Computed values

## K6 Mn1 Te4 in P6₃mc
r²SCAN+rVV10 results
net magnetic moment μ: 0.0 μB/atom

## Ge2 La1 Pt5 in Immm
r2SCAN results
net magnetic moment μ: 0.0 μB/atom

## Mg1 N1 Zr3 in Pmn2₁
r2SCAN results
net magnetic moment μ: 0.0 μB/atom

## Cd2 Ge1 S4 in I4̄2m
HSE06+D3 results
net magnetic moment μ: 0.0 μB/atom

## Pt5ZnAl2 in Cmmm
r²SCAN+rVV10 results
net magnetic moment μ: 0.0 μB/atom

## Cr3 Na1 O8 in C2/m
r²SCAN+U results
net magnetic moment μ: 0.0 μB/atom

## yttrium monoxide in R3̄m
r2SCAN results
net magnetic moment μ: 0.0 μB/atom

## Mo2 O11 V2 in R3̄m
r²SCAN+U results
net magnetic moment μ: 0.0 μB/atom